First-principles data

Calculations on an adlayer of tmm on Ru(0001) (1.02 nm² cell, tmm: trimethylenemethane) with optB88-vdW//rev-vdW-DF2 yield a mean formation energy per adsorbate (1.0 per nm², against CH4(g) and H2(g)) of 2.14 eV, a mean formation energy per adsorbate (2.0 per nm², against CH4(g) and H2(g)) of 2.28 eV, a mean formation energy per adsorbate (2.9 per nm², against CH4(g) and H2(g)) of 2.39 eV and a mean formation energy per adsorbate (3.9 per nm², against CH4(g) and H2(g)) of 2.64 eV.
With LAK on r²SCAN geometries, we obtain for an O atom (bonded to 3 In and 1 Zn at 1.96 to 2.34 Å) in amorphous InGaZnO4 quenched at 270 K/ps (defect-free, quenched sample 1) (remark: such values missed their lab check; a learned potential made the glass) a quadrupole coupling C_Q of ¹⁷O of -3.29 MHz.
With PBEsol on HSE06 geometries, we obtain for the complex formed by substitutional carbon on the oxygen site and substitutional silicon on the hafnium site in baddeleyite-type HfO2 (charge +1, spin 1/2, on the O site with 4 Hf at a mean 2.20 Å, about C1 symmetry) (remark: this charge is never the stable one) a net spin on all the C atoms of 0.68 electrons, a net spin on all the Hf atoms of 0.05 electrons, a net spin on all the O atoms of 0.24 electrons and a net spin on all the Si atoms of 0.03 electrons.
With r²SCAN+rVV10, we obtain for one N2 molecule on free-standing pristine hexagonal bilayer SiO2 (at the transition state for passing through) a widening of the opening (mean in-plane move of the nearest atoms away from the guest) of 0.04 Å, a largest displacement of an atom of the sheet of 0.08 Å, a deformation energy of the sheet of 0.08 eV and a net spin moment of 0.00 μB.